rev-vdW-DF2 run on Pd2TeSe3 in Pc, biaxial ε_∥ = +1.5%, (010) plane finished: density of states within about 0.4 eV of the Fermi energy = 0.576 states/eV per atom, strain energy = 2.410 meV/atom, mean in-plane stress (negative in compression) = 1.379 GPa
SOGGA11 run on LuSc3Ru6Ni2 in R3m finished: density of states within about 0.4 eV of the Fermi energy = 0.895 states/eV per atom
HSE06 hybrid DFT run on NbCo6Cu5 in Cmmm, lattice parameters set to NbCo6Al5 values finished: density of states within about 0.4 eV of the Fermi energy = 0.378 states/eV per atom, spin polarization around the Fermi energy = -6.85 %, highest spin magnetic moment among all atomic sites = 2.129 Bohr magnetons
HISS run on ZrPd6Ga in Cmmm, Cmmm configuration finished: density of states within about 0.4 eV of the Fermi energy = 0.201 states/eV per atom
DFT (PBEsol) run on FePd3 in P4/mmm finished: density of states within about 0.4 eV of the Fermi energy = 1.046 states/eV per atom, highest spin magnetic moment among all atomic sites = 3.263 Bohr magnetons, magneto-crystalline anisotropy energy per atom (positive values indicate an easy axis) = 0.009 meV/atom, MCA energy density (+ easy axis, − easy plane) = 0.108 MJ/m³, element-resolved orbital moment for the most magnetic element = 0.068 Bohr magnetons [experimental value: FePd3 (Cu3Au type, Pm-3m): ordered moment = 2.73 μB (for Fe, 300 K, neutron diffraction and magnetization)]
DFT (PBEsol) run on Ti8Co7Ir in I4/mmm, under 12 GPa pressure finished: density of states within about 0.4 eV of the Fermi energy = 1.109 states/eV per atom, spin polarization around the Fermi energy = 7.69 %, highest spin magnetic moment among all atomic sites = 0.923 Bohr magnetons
DFT (PBEsol) run on Sn3Hg3S2Te4 in Pm finished: density of states within about 0.4 eV of the Fermi energy = 0.298 states/eV per atom
optB88-vdW run on Zr2MnCu in Immm, biaxial ε_∥ = -1.5%, (001) plane finished: density of states within about 0.4 eV of the Fermi energy = 0.870 states/eV per atom
LDA (VWN) run on HfTaSi4C6 in Cm finished: density of states within about 0.4 eV of the Fermi energy = 0.278 states/eV per atom
DFT (PBEsol) run on Sr2Mg2ZnHg3Si4 in Cm finished: density of states within about 0.4 eV of the Fermi energy = 0.210 states/eV per atom
DFT-LDA run on TaSn3S8 in P-3m1, -1.5% biaxial strain in the (0001) plane finished: density of states within about 0.4 eV of the Fermi energy = 0.173 states/eV per atom
GFN1-xTB (tight binding) run on Nb3SnS5Se3 in P3m1, at 0.5 GPa (remark: doubtful: it relaxed to a cell whose proportions differ from the given one's by over 8%) finished: density of states within about 0.4 eV of the Fermi energy = 0.876 states/eV per atom
DFT-LDA run on In4SbAs3Sn4S4 in R3m finished: density of states within about 0.4 eV of the Fermi energy = 0.142 states/eV per atom
vdW-DF-cx run on NiGe2 in Cmce, strained +2.25% in shear between [100] and [010] finished: density of states within about 0.4 eV of the Fermi energy = 0.369 states/eV per atom
r2SCAN meta-GGA run on Sc4Co2PdZn in R-3m, AFM stacking of FM (0001) layers finished: density of states within about 0.4 eV of the Fermi energy = 0.635 states/eV per atom, highest spin magnetic moment among all atomic sites = 1.250 Bohr magnetons
HSEsol+SOC run on SrCd6ZnAg3 in Amm2, at 4 GPa finished: density of states within about 0.4 eV of the Fermi energy = 0.344 states/eV per atom